We ran r²SCAN+rVV10 with HSE06 band edges on a substitutional aluminum impurity at the arsenic site (AlAs) in monoclinic arsenic selenide [P21/c] (on the 4e site with 3 Se neighbours at a mean 2.42 Å, in the growth that favours it most, with chemical potentials relative to the elements of -2.13 eV for Al and 0 eV for As) (remark: a lower state may be missing; not checked against measurements) and found that its E_form at the VBM (q = -1) is 2.87 eV and its E_form at the VBM (q = -2) is 4.38 eV.
When a substitutional hydrogen impurity at the phosphorus site (HP) in zinc-blende boron phosphide (in the growth that favours it most, with chemical potentials relative to the elements of -0.71 eV for H and -0.7 eV for P) is calculated with r²SCAN with HSE06 band edges (remark: not checked against measurements), the E_form at the VBM (q = +2) is 4.16 eV, the E_form at the VBM (q = +1) is 4.18 eV, the E_form at the VBM (q = 0) is 4.88 eV, the E_form at the VBM (q = -1) is 6.29 eV and the defect formation enthalpy with the Fermi energy at midgap is 4.88 eV.
We ran r²SCAN with HSE06 band edges on a substitutional erbium impurity at the zirconium site (ErZr) in ordered Hf0.5Zr0.5O2 [Cmmm] (in the growth that favours it most, with chemical potentials relative to the elements of -8.1 eV for Er and -9.04 eV for Zr) (remark: the host itself is unstable; the chemical potentials are unsure; the guest's 4f shell is frozen; not checked against measurements) and found that its E_form at the VBM (q = +1) is 2.15 eV, its E_form at the VBM (q = -1) is 2.53 eV and its defect formation enthalpy with the Fermi energy at midgap is -0.12 eV.
When a substitutional barium impurity at the indium site (BaIn) in bixbyite indium(III) oxide (on the 8a site with 6 O neighbours at a mean 2.18 Å, in the growth that favours it most, with chemical potentials relative to the elements of -4.82 eV for Ba and -2.98 eV for In) is calculated with r²SCAN with HSE06 band edges (remark: not converged with the cell's size; not checked against measurements), the E_form at the VBM (q = -1) is 4.38 eV and the defect formation enthalpy with the Fermi energy at midgap is 3.07 eV.
We ran r²SCAN with HSE06 band edges on Sc on C's site in 3C-SiC [F-43m] (in the growth that favours it most, with chemical potentials relative to the elements of -1.22 eV for Sc and -0.06 eV for C) (remark: not converged with the cell's size; an unsure finite-size correction; not checked against measurements) and found that its E_form at the VBM (q = +4) is 5.40 eV and its E_form at the VBM (q = +3) is 5.59 eV.
When a substitutional hydrogen impurity at the selenium site (HSe) in 2H-tungsten diselenide [P63/mmc] (in the growth that favours it most, with chemical potentials relative to the elements of -0.71 eV for H and -0.92 eV for Se) is calculated with r²SCAN+rVV10 with HSE06 band edges (remark: not checked against measurements), the E_form at the VBM (q = +1) is 2.11 eV, the E_form at the VBM (q = 0) is 2.58 eV, the E_form at the VBM (q = -1) is 3.61 eV and the defect formation enthalpy with the Fermi energy at midgap is 2.58 eV.
When S on As's site in zinc-blende AlAs [F-43m] (in the growth that favours it most, with chemical potentials relative to the elements of -2.07 eV for S and -1.25 eV for As) is calculated with r²SCAN with HSE06 band edges (remark: not checked against measurements), the E_form at the VBM (q = +1) is -0.79 eV, the E_form at the VBM (q = -1) is 3.71 eV and the defect formation enthalpy with the Fermi energy at midgap is 0.26 eV.
We ran HSE06 on a substitutional ruthenium impurity at the strontium site (RuSr) in cubic STO (with the pure elements as reservoirs) (remark: a hybrid suits this metal reservoir poorly; not checked against measurements) and found that its E_form at the VBM (q = -1) is 10.14 eV and its E_form at the VBM (q = -2) is 13.43 eV.